Calculated properties

| Compound | Space group | System | Theory | a-axis lattice constant [Å] | Cell parameter along the c axis [Å] | Density [g cm⁻³] | Mean NN distance [Å] | Shortest center-to-vertex distance in the Pd coordination polyhedron [Å] | Maximum distance from Pd to its first-shell neighbors [Å] |
|---|---|---|---|---|---|---|---|---|---|
| tetragonal Li2PdH4 | I4/mmm | (001) plane strained biaxially by +3% | GGA-PBE | 4.985 | 5.629 | 2.952 | 1.824 | 1.650 | 1.650 |